Computed values

Task: estimate the r2SCAN with spin–orbit coupling + Boltzmann transport with a constant mean free path result for BaGa4 (I4/mmm) (relaxed using the r2SCAN functional) (remark: the same calculation in r2SCAN missed its lab check; the mean Hall coefficient's sign depends on the scattering that is assumed).
Answer: 295 K ordinary Hall coeff. (low field, B along a, − for electrons, + for holes) -0.671 ×10⁻¹⁰ m³/C, low-field ordinary RH (295 K, H ∥ c) -3.91 ×10⁻¹⁰ m³/C and ordinary Hall coefficient R0 in the weak-field limit at 295 K, averaged over directions (negative for electron-like carriers) -1.75 ×10⁻¹⁰ m³/C

Q: What does HSE06 + Boltzmann transport with a constant relaxation time give for Al4Zr5 (P6_3/mcm) (relaxed using the r2SCAN functional) (remark: the same calculation in r2SCAN missed its lab check on Hall coefficients for a constant mean free path; so anisotropic that a polycrystal's value can lie far from the mean)?
A: The 295 K ordinary Hall coeff. (low field, B along a, − for electrons, + for holes) is -2.28 ×10⁻¹⁰ m³/C, the low-field ordinary RH (295 K, H ∥ c) is 11.8 ×10⁻¹⁰ m³/C and the ordinary Hall coefficient R0 in the weak-field limit at 295 K, averaged over directions (negative for electron-like carriers) is 2.40 ×10⁻¹⁰ m³/C.

Q: What does HSE06 + Boltzmann transport with a constant mean free path give for SrNi12B6 (R-3m) (r2SCAN structure) (remark: the same calculation in r2SCAN missed its lab check)?
A: The 295 K ordinary Hall coeff. (low field, B along a, − for electrons, + for holes) is -1.90 ×10⁻¹⁰ m³/C, the low-field ordinary RH (295 K, H ∥ c) is -1.98 ×10⁻¹⁰ m³/C and the ordinary Hall coefficient R0 in the weak-field limit at 295 K, averaged over directions (negative for electron-like carriers) is -1.93 ×10⁻¹⁰ m³/C.

Q: What does LAK + Boltzmann transport with a constant mean free path give for ZrCuSi (Pnma) (r2SCAN structure, axes b < a < c) (remark: the same calculation in r2SCAN missed its lab check)?
A: The 295 K ordinary Hall coeff. (low field, B along a, − for electrons, + for holes) is 3.42 ×10⁻¹⁰ m³/C, the normal Hall coefficient at 295 K (low field along b, negative for n-type conduction) is 4.09 ×10⁻¹⁰ m³/C, the low-field ordinary RH (295 K, H ∥ c) is 1.25 ×10⁻¹⁰ m³/C and the ordinary Hall coefficient R0 in the weak-field limit at 295 K, averaged over directions (negative for electron-like carriers) is 2.92 ×10⁻¹⁰ m³/C.